Calculated properties

Y3Cu4Si4 (space group Immm, #71), relaxed using the r2SCAN functional, a the shortest axis and c the longest
functional: DFT-HSE06
ballistic conductance per area (across the (111) plane): 0.288 ×10¹⁵ S/m²